DFT results

monoclinic BaSrTi2O6 in Cm was studied in DFT (r2SCAN), where its a equals 5.612 angstrom, its b-axis lattice constant equals 5.604 angstrom, its length of lattice vector c equals 7.925 angstrom, its density ρ equals 5.552 g/cm³, its mean distance to the closest neighbouring atom equals 2.069 angstrom and its angle β between the conventional lattice vectors a and c equals 90.11 deg. double perovskite LiSr2ReO6 in Fm-3m was studied in DFT (PBEsol) (remark: doubtful: the pseudopotential, basis or grid may have caused an error), where its hole effective mass (harmonic mean over directions) equals 1.438 m₀. Within DFT (LDA), 4H-Ag in P63/mmc (+2.4% biaxial strain in the (0001) plane) is found to have a DOS within ~0.2 eV of EF of 0.274 states/eV per atom and an average Fermi velocity of 13.43 10⁵ m/s. CsCl-type RuSi (under 12 GPa pressure) was studied in DFT (r2SCAN), where its DOS within ~0.2 eV of EF equals 0.090 states/eV per atom. Within DFT (PBE), trigonal GaAlP2 in P3m1 (ε_[0001] = +0.8%, uniaxial) is found to have a lowest optical phonon frequency at Γ (imaginary shown as negative) of 92.56 cm⁻¹. Within PBE+D2, cubic AlN in Fm-3m (biaxially strained by +1.6% in the (111) plane) is found to have an energy relative to the unstrained structure of 8.847 meV/atom and an average in-plane stress (tensile positive) of 10.48 GPa. rhombohedral BePbSTe in R3m was studied in LDA (VWN) (remark: doubtful), where its DOS within ~0.2 eV of EF equals 0.261 states/eV per atom. Within DFT (PBE), orthorhombic HfMo2N3 in Immm is found to have a DOS within ~0.2 eV of EF of 0.456 states/eV per atom.